Formula  Symmetry  Functional  Remark  Formation energy [eV/atom]
trigonal Cu3 Ga2 In1 S3 Se3  No. 157  PW91  doubtful: it includes the strain energy of another functional's geometry  -0.4